Computed values

## TiZnLu2O6 in R-3
r2SCAN+D3(BJ)-ATM results
volume: 11.5 Å³/atom